First-principles data

According to r²SCAN+SOC, the (11-20) surface of Nb4InC2P (P-6m2) (6.4 Å film) has a WF of 3.85 eV.
According to DFT (r2SCAN), the (100) surface of Mg2Pd (I4/mcm) (12.6 Å film) has a WF of 3.40 eV.